{"compound": "rhombohedral AlB₄P₃As₂", "space_group": "R3m, No. 160", "system": "Vac_Al⁰ defect, vs. pure elements, 70 atoms/cell", "method": "DFT (r2SCAN)", "formation energy E_f [eV]": 0.74}
{"compound": "orthorhombic Sc₃NiCu₂", "space_group": "Cmmm, No. 65", "system": "Sc_Ni⁰ defect, vs. pure elements, 24 atoms/cell", "method": "r²SCAN+rVV10", "formation energy E_f [eV]": 2.17}
{"compound": "Ga2AlP3", "space_group": "Cc", "system": "neutral Al-on-Ga antisite (site 1 of 2), 48-atom cell, from the pure elements", "method": "DFT (LDA)", "remark": "doubtful: it includes the strain energy of another functional's geometry", "formation energy E_f [eV]": -0.45}
{"compound": "cubic Cu₆BiO₈", "space_group": "Fm3̄m, No. 225", "system": "Vac_Cu⁰ defect, vs. pure elements, 30 atoms/cell", "method": "DFT (LDA)", "remark": "doubtful: it includes the strain energy of another functional's geometry", "formation energy E_f [eV]": 1.70}